amorphous SiO2 with a methylated surface, used as a model of SiOCH, having 2.8 Si-CH3 and 1.4 OH per square nanometer, reaction [C4H9O3P]H* + Hf(NMe2)4 → [C4H9O3P]Hf(NMe2)3* + HNMe2 (Hf(NMe2)4 = tetrakis(dimethylamido)hafnium) at a full inhibitor layer of butylphosphonic acid (bound by BuPO3H2 + OH* → PC4H10O3* + H2O; 0.7 per nm²), lateral cell area 1.45 nm², under 10 Pa of gas / transition-state theory on r²SCAN+rVV10 (remark: not checked against measurements; from a constrained structure, not a true saddle; one patch of a glass that a learned potential made; the slab may have a lower form; with estimated vibrations) / log₁₀ of the Arrhenius prefactor for the surface reaction starting from the adsorbed state, in s⁻¹, at 250 °C: 9.9 / log k (base 10, k in s⁻¹) for the surface reaction from the adsorbed state at 250 °C: 12.4 / log10 of the rate constant of the reverse reaction in s⁻¹ at 250 °C: -3.1 / log10 of the reaction probability per surface collision at 250 °C: -0.5
bare Mo(110) surface, reaction HexSH → C6H13* + S* + H* (in which further bonds part too; HexSH = hexanethiol), lateral cell area 1.12 nm², under 10 Pa of gas / transition-state theory on r²SCAN+rVV10 (remark: this method missed its lab check on sticking probabilities; crowded by its periodic images; with estimated vibrations) / log₁₀ of the Arrhenius prefactor for the surface reaction starting from the adsorbed state, in s⁻¹, at 250 °C: 12.6 / log k (base 10, k in s⁻¹) for the surface reaction from the adsorbed state at 250 °C: 5.4